Simulation summary

DFT-PBEsol run on tetragonal BaBrNNa2 (space group No. 123), (110) plane strained biaxially by +2% finished: εzz (z normal to the (110) plane) = -0.778 %
DFT-PBEsol run on tetragonal AlGa2P3 (space group No. 119), (110) plane strained biaxially by +2% finished: εzz (z normal to the (110) plane) = -1.916 %
DFT-PBE run on tetragonal InN3ScY (space group No. 107), (110) plane strained biaxially by +4.5% finished: εzz (z normal to the (110) plane) = -3.025 %
DFT-PBE run on tetragonal FeMnNi9Pt (space group No. 99), (110) plane strained biaxially by -2% finished: εzz (z normal to the (110) plane) = 1.557 %
DFT-r2SCAN run on tetragonal ordered Ba3Si0.5Ge0.5O5 (space group No. 121), (110) plane strained biaxially by +0.5% finished: εzz (z normal to the (110) plane) = -0.465 %
DFT-PBEsol run on tetragonal AsBaMnP (space group No. 139), (110) plane strained biaxially by +0.8% finished: εzz (z normal to the (110) plane) = -0.335 %
DFT-PBE run on tetragonal Li3PS4 (space group No. 121), (110) plane strained biaxially by +0.75% finished: εzz (z normal to the (110) plane) = -0.679 %
DFT-r2SCAN run on tetragonal ordered Ga0.25Al0.75N (space group No. 115), (110) plane strained biaxially by -2.4% finished: εzz (z normal to the (110) plane) = 2.398 %
DFT-r2SCAN run on tetragonal BaNb3O9Sr2 (space group No. 123), (110) plane strained biaxially by +2.4% finished: εzz (z normal to the (110) plane) = -1.933 %
DFT-PBEsol run on K2NiF4-type Ca2O4Si, (110) plane strained biaxially by +2% finished: εzz (z normal to the (110) plane) = -0.879 %
DFT (LDA) run on rutile O2Ti (space group No. 136), (110) plane strained biaxially by -1.5% finished: εzz (z normal to the (110) plane) = 0.571 %
DFT (LDA) run on tetragonal Al2As3Ga (space group No. 119), (110) plane strained biaxially by +1% finished: εzz (z normal to the (110) plane) = -1.002 %
DFT-PBEsol run on SnSiO4 (space group I-4), +0.5% biaxial strain in the (110) plane finished: εzz (z normal to the (110) plane) = -0.386 %
DFT-PBEsol run on tetragonal ordered Ba0.5Sr0.5TiO3 (space group No. 99), (110) plane strained biaxially by +2% finished: εzz (z normal to the (110) plane) = -1.065 %
DFT-PBE run on alpha-MoSi2 (space group I4/mmm), +1% biaxial strain in the (110) plane finished: εzz (z normal to the (110) plane) = -0.335 %
DFT-r2SCAN run on tetragonal ordered PbHf0.5Zr0.5O3 (space group No. 99), (110) plane strained biaxially by -0.8% finished: εzz (z normal to the (110) plane) = 0.522 %
DFT-PBE run on tetragonal ordered Al0.5In0.5BSb2 (space group No. 115), (110) plane strained biaxially by -1% finished: εzz (z normal to the (110) plane) = 0.963 %
DFT (LDA) run on tetragonal ordered PbS0.6Te0.4 (space group No. 139), (110) plane strained biaxially by -0.75% finished: εzz (z normal to the (110) plane) = 0.115 %
DFT-PBEsol run on tetragonal CuNi2Zn3 (space group No. 123), (110) plane strained biaxially by +1% finished: εzz (z normal to the (110) plane) = -1.075 %
DFT-PBEsol run on tetragonal ordered Ba0.5Sr0.25Ca0.25TiO3 (space group No. 139), (110) plane strained biaxially by -1% finished: εzz (z normal to the (110) plane) = 0.637 %
DFT-PBE run on tetragonal Ba2O6SnTi (space group No. 123), (110) plane strained biaxially by +0.5% finished: εzz (z normal to the (110) plane) = -0.285 %
DFT-PBEsol run on tetragonal ClOSm (space group No. 129), (110) plane strained biaxially by +1.6% finished: εzz (z normal to the (110) plane) = -1.027 %
DFT-PBE run on tetragonal InKTe2 (space group No. 140), (110) plane strained biaxially by +1.5% finished: εzz (z normal to the (110) plane) = -0.805 %
DFT-PBEsol run on tetragonal Sb2SrV (space group No. 139), (110) plane strained biaxially by +1% finished: εzz (z normal to the (110) plane) = -0.687 %
DFT-r2SCAN run on TiIrCo2 (space group P4/mmm), +0.5% biaxial strain in the (110) plane finished: εzz (z normal to the (110) plane) = -0.304 %
DFT-PBEsol run on tetragonal Co2Cu3Ni3 (space group No. 99), (110) plane strained biaxially by +2% finished: εzz (z normal to the (110) plane) = -2.735 %
DFT-PBEsol run on HfTiCu2Ge2 (space group I4mm), +2.4% biaxial strain in the (110) plane finished: εzz (z normal to the (110) plane) = -0.851 %
DFT-r2SCAN run on tetragonal IrLaP (space group No. 109), (110) plane strained biaxially by -2.25% finished: εzz (z normal to the (110) plane) = 2.587 %
DFT-PBEsol run on CaMnBi2 (space group P4/nmm), -1% biaxial strain in the (110) plane finished: εzz (z normal to the (110) plane) = 0.415 %
DFT-PBEsol run on T-CuLa2O4 (space group No. 139), (110) plane strained biaxially by +2.4% finished: εzz (z normal to the (110) plane) = -2.311 %
DFT-PBE run on tetragonal C4MgOs2Zr (space group No. 99), (110) plane strained biaxially by -2% finished: εzz (z normal to the (110) plane) = 2.312 %
DFT-PBEsol run on TiTaRu2 (space group P4/mmm), -1% biaxial strain in the (110) plane finished: εzz (z normal to the (110) plane) = 1.102 %